Simulation summary

Crystal  Space group  Case  Functional  Volume [Å³ per atom]
AuAsSe  P2_1/m  pressurized to 6 GPa  PBEsol  18.9